DFT results

compound & symmetry & case & theory & remark & result & experimental value \\
\hline
chalcopyrite copper gallium diselenide & I$\bar{4}$2d, No. 122 & - & r2SCAN+rVV10 & - & energy separation to the next conduction band at the CBM 1.50 eV; minimum VB1–VB2 splitting over states near the VBM 0.03 eV; m$_h$* along the lightest direction 0.49 m_e; maximum eigenvalue of the hole effective-mass tensor 0.71 m_e; absolute VBM offset between spin channels 0.00 eV; VB1–VB2 splitting at the VBM 0.11 eV & hole mass 1.2 m_e \\
UCoGa & P$\bar{6}$2m, No. 189 & (11$\bar{2}$1) slab & DFT (r2SCAN) & - & r²SCAN adsorption energy of H -0.69 eV; r²SCAN adsorption energy of N -1.81 eV; r2SCAN-calculated ΔΔE_ads(H − N) 1.12 eV & - \\
Ni$_{15}$O$_{16}$ & R$\bar{3}$m, No. 166 & - & DFT (r2SCAN) & - & elongation ratio of the Wulff shape 1; flatness of the equilibrium crystal shape 1; area-weighted mean surface energy from the Wulff construction 1.02 J m⁻²; ΔE$_f$ (5 nm particle) -1.046 eV/atom & - \\
Hf3NbMn8 & P3m1 & no spin & DFT (r2SCAN) & - & shear modulus 39.9 GPa; Young's modulus E 113 GPa & - \\
LiSiF$_5$ & P$\bar{1}$, No. 2 & - & r2SCAN+rVV10 & - & cell volume per atom 10.3 Å³ per atom & - \\
rhombohedral AsBrCa$_{2}$ & R-3m & - & DFT (r2SCAN) & - & ρ$_{calc}$ 3.45 g/cm^3; ΔE vs. competing phases 8 meV atom⁻¹; cohesive energy E$_c$ 3.89 eV/atom & - \\
Y$_2$MoO$_6$ & P2$_1$2$_1$2$_1$, No. 19 & - & DFT (r2SCAN) & - & ρ$_{calc}$ 5.30 g/cm^3; ΔE vs. competing phases 37 meV atom⁻¹; cohesive energy E$_c$ 6.61 eV/atom & - \\
TaN & P-62m & (10-10) surface & r2SCAN+rVV10 & - & surface energy σ 3.64 J m⁻² & - \\
Na$_2$ZnCl$_2$F$_2$ & I4/mmm, No. 139 & - & r2SCAN+rVV10 & - & net magnetic moment μ 0.00 μB per atom & - \\
La$_6$Ir$_3$Pt & P2$_1$/m, No. 11 & - & DFT (r2SCAN) & - & cell volume per atom 29.2 Å³ per atom & - \\
Ni$_6$InTe$_2$ & I4mm, No. 107 & - & r2SCAN+rVV10 & the magnetic order is undecided & maximum local magnetic moment 0.25 Bohr magnetons; saturation magnetisation μ_0M_s 0.00 T; absolute spin polarisation at the Fermi level 0.00 %; magnetic energy difference ΔE = E$_{other}$ − E$_{FM}$ (lowest-energy other order) 0.0 meV per magnetic atom & - \\
Ta$_3$Al$_2$C & P4$_1$32, No. 213 & - & DFT-PBEsol & - & compression modulus 219 GPa & - \\
MnNi2 & Immm & - & DFT (r2SCAN) & - & compression modulus 166 GPa & - \\
Nb2W3Mo2 & R-3m & - & DFT (r2SCAN) & - & cell volume per atom 16.3 Å³ per atom & - \\
AgCuVO4 & Pnma & - & r2SCAN+U & - & ρ$_{calc}$ 5.69 g/cm^3; ΔE vs. competing phases 13 meV atom⁻¹ & - \\
ordered Hf$_{1.5}$Ti$_{0.5}$N & Amm2, No. 38 & (010) slab, slab: large & DFT (r2SCAN) & - & r²SCAN adsorption energy of F -3.673 eV & - \\